Simulation summary

Task: estimate the PBE+D3(BJ) result for the Ba-Sn compound Ba3Sn2 (#96) (uniaxial [001] strain of -1.5%) (remark: doubtful: the k-points may have missed a band edge, or a crossing of bands).
Answer: electron effective mass 1.32 m_e

Task: estimate the DFT-PBE result for Ge1 N8 Si4 Sn1 (#6) (under biaxial strain of -1% in the (001) plane).
Answer: electron effective mass 0.44 m_e

Task: estimate the DFT (r2SCAN) result for ilmenite-type ZnTiO3 (#148) (remark: doubtful).
Answer: electron effective mass 3.41 m_e

Q: What does DFT-PBEsol give for the indium gallium aluminum sulfide In2GaAlS6 (#8)?
A: The electron effective mass is 0.17 m_e.

Task: estimate the DFT-PBE result for ordered In0.4Ga0.6P (#119).
Answer: electron effective mass 0.07 m_e

Q: What does PBE+D3(BJ) give for kochkarite (PbBi4Te7) (P-3m1) (+2.4% uniaxial strain along [11-20]) (remark: doubtful: the gap is so narrow that the bands may be inverted)?
A: The electron effective mass is 0.11 m_e.
Experiment gives PbBi4Te7 (P-3m1) an electron mass of 0.29 m_e (298 K, effective carrier mass, strongly degenerate n-type, plasma-edge reflectivity).

Task: estimate the DFT-PBEsol result for the magnesium cadmium zinc oxide MgCdZnO3 (#156) (under biaxial strain of +1% in the (11-20) plane).
Answer: electron effective mass 0.19 m_e

Task: estimate the PBE+U result for N2 O1 Zr2 (#139) (remark: doubtful).
Answer: electron effective mass 0.32 m_e

Task: estimate the DFT (LDA) result for the scandium aluminum oxide ScAl3O6 (#146).
Answer: electron effective mass 2.37 m_e

Task: estimate the PBE+D3 result for a sheet of BiSbSe3.
Answer: electron effective mass 0.12 m_e

Task: estimate the DFT (r2SCAN) result for wurtzite SiC (-1.5% [0001] uniaxial strain, lateral dimensions fixed).
Answer: electron effective mass 0.35 m_e
In experiments on unstrained SiC (phase not stated), the electron mass is 0.6 m_e.

Q: What does PBE+D3(BJ) give for ordered AlSe0.5S0.5 (#187)?
A: The electron effective mass is 0.51 m_e.